Simulation summary

Q: What does r2SCAN give for CdMgTe3Zn in R3m (remark: doubtful)?
A: The c-axis phonon thermal conductivity κph at T = 300 K is 4.487 W/m-K.

Task: estimate the PBEsol result for In3Al2As3P2 in R3m (remark: doubtful).
Answer: c-axis phonon thermal conductivity κph at T = 300 K 9.108 W/m-K

Task: estimate the PBEsol result for Ag2CdS4Si in I-42m (remark: doubtful: two programs disagree under PBEsol).
Answer: c-axis phonon thermal conductivity κph at T = 300 K 0.745 W/m-K

Q: What does PBEsol give for Cd2HgSe3 in P3m1 (remark: doubtful: two programs disagree under PBEsol)?
A: The c-axis phonon thermal conductivity κph at T = 300 K is 1.810 W/m-K.

Q: What does r2SCAN give for MgZnSn2As4 in I-4 (remark: doubtful)?
A: The c-axis phonon thermal conductivity κph at T = 300 K is 13.18 W/m-K.

Task: estimate the PBEsol result for BeMgSe2 in P-4m2 (remark: doubtful).
Answer: c-axis phonon thermal conductivity κph at T = 300 K 15.79 W/m-K

Q: What does PBEsol give for AlAs3In3Sb in R3m (remark: doubtful)?
A: The c-axis phonon thermal conductivity κph at T = 300 K is 6.151 W/m-K.

Q: What does r2SCAN give for Cd7S5Te2 in R3m (remark: doubtful)?
A: The c-axis phonon thermal conductivity κph at T = 300 K is 2.682 W/m-K.

As measured, unstrained BN (hexagonal, P63/mmc) has a thermal conductivity of 1.7 W/(m K) (polycrystal, along c, 298 K, pyrolytic BN, textured).
Q: What does rVV10 give for h-boron nitride (+1.5% axial strain in the [1-100] direction) (remark: doubtful)?
A: The c-axis phonon thermal conductivity κph at T = 300 K is 7.645 W/m-K.

Task: estimate the r2SCAN result for Hg2Zn3S3Se2 in R3m (remark: doubtful).
Answer: c-axis phonon thermal conductivity κph at T = 300 K 0.353 W/m-K

Q: What does r2SCAN give for MgHg3S4 in P-4m2 (remark: doubtful)?
A: The c-axis phonon thermal conductivity κph at T = 300 K is 0.605 W/m-K.

Task: estimate the r2SCAN result for AlAs2In3P2 in R3m (remark: doubtful).
Answer: c-axis phonon thermal conductivity κph at T = 300 K 15.96 W/m-K

Q: What does PBEsol give for zinc silicate (Zn2SiO4) in I-42m (remark: doubtful: two programs disagree under PBEsol)?
A: The c-axis phonon thermal conductivity κph at T = 300 K is 23.36 W/m-K.

Q: What does PBEsol give for CdZn4SSe4 in R3m (remark: doubtful: two programs disagree under PBEsol)?
A: The c-axis phonon thermal conductivity κph at T = 300 K is 4.319 W/m-K.

Task: estimate the rVV10 result for BTe in R-3m (remark: doubtful: two programs disagree under rVV10).
Answer: c-axis phonon thermal conductivity κph at T = 300 K 2.394 W/m-K

Task: estimate the r2SCAN result for chalcopyrite GaInP2 (remark: doubtful).
Answer: c-axis phonon thermal conductivity κph at T = 300 K 37.77 W/m-K